Computed values

Crystal; Space group; Method; Heat of formation [eV atom⁻¹]
InBSb₂; P3m1; MACE-MPA-0 (machine-learned potential); 0.32